Compound; Space group; Method; CBM effective mass [m₀]
YBiO4; C2/c; r²SCAN; 0.36
CaZnAsCl; R-3m; HSE06+D3; 0.17